First-principles data

Compound, Symmetry, Case, Theory, Remark, Result
AgTlTe2, I-4m2, -, PBEsol, doubtful, density of states within about 0.2 eV of the Fermi level 0.357 states/eV per atom
Hf4AuAgAl6, C2/m, -, PBE, doubtful: it includes the strain energy of another functional's geometry, formation energy -0.44 eV per atom
ordered Hf0.5Zr0.5O2, Cmmm, -, PBE, -, density 7.166 g/cm³; mean distance to the nearest neighbour 2.100 Å; lattice constant a 6.896 Å; lattice constant b 6.911 Å; lattice constant c 3.245 Å; shortest distance from Zr to another atom 2.112 Å
Mo2Co, Fm-3m, -, PBE, -, volume 15.7 Å³ per atom
TiGe, F-43m, on the lattice of SnGe, PBEsol, -, calculated smallest direct gap 0.358 eV
SiGe, P63/mmc, -, PBE, -, volume 18.4 Å³ per atom
ordered W0.5Mo0.5, Cmme, +2% biaxial strain in the (010) plane, r²SCAN, without LO-TO splitting, highest zone-center phonon 242 cm⁻¹
AgZnCoF6, P-31c, -, r²SCAN, -, magnetic moment 0.44 μB per atom